Task: estimate the DFT (r2SCAN) result for O at a vacancy of Cu near Cu on Al's site in Cu3Al (space group Pmmn) (with the a axis shorter than b).
Answer: distance from the O defect atom to the nearest Cu site of the perfect lattice 1.58 Å